Computed values

With hybrid DFT (HSE06), we obtain for ZnGa2S4 (P-1) a calculated minimum direct band gap of 2.98 eV.
Calculations on Mn₄Tl₄KCs₇Br₁₂Cl₁₂ (C2) with hybrid DFT (HSE06) yield a calculated minimum direct band gap of 1.12 eV.
Calculations on NiBi₆Ca₅O₁₂Cl₆ (Amm2) with hybrid DFT (HSE06) yield a calculated minimum direct band gap of 3.76 eV.
Calculations on Te₂S₃ (P1) with r²SCAN+rVV10 yield a calculated minimum direct band gap of 0.52 eV.
With hybrid DFT (HSE06), we obtain for HfW4O12 (P-1) a calculated minimum direct band gap of 0.69 eV, a density ρ of 8.85 g/cm^3 and an energy relative to competing phases of 133 meV per atom.
Calculations on Mg₂Sr₂SiN₄ (P1̄) with DFT (r2SCAN) yield a calculated minimum direct band gap of 1.67 eV.
Calculations on Cd₂Cu₂O₅ (P2/c) with DFT (r2SCAN) yield a calculated minimum direct band gap of 1.03 eV.
Calculations on Sc2NbO5 (C2/m) with DFT (r2SCAN) yield a calculated minimum direct band gap of 0.57 eV.
With hybrid DFT (HSE06), we obtain for InAuZn₂O₄ (P6̄m2) a calculated minimum direct band gap of 2.39 eV and a calculated fundamental gap including spin–orbit effects of 0.73 eV.
With r²SCAN+rVV10, we obtain for SiOF₂ (Pnma) a calculated minimum direct band gap of 7.36 eV.
Calculations on Mg₄SrO₅ (P2₁/m) with DFT (r2SCAN) yield a calculated minimum direct band gap of 3.44 eV.
Calculations on CuSc₂O₆Te (Pca2₁) with r²SCAN+rVV10 yield a calculated minimum direct band gap of 1.51 eV.